Computed values

DFT-HSE06 gives C on O's site in monoclinic HfO2 (space group P21/c) (on the O site with 4 Hf neighbours at a mean 2.20 Å, net spin 1 μB at charge -1 and 0 μB at charge -2) (remark: one charge is never the lowest (negative U); such values missed their lab check) a PL band width W(0 K) for electron capture by the -1 state of 0.50 eV.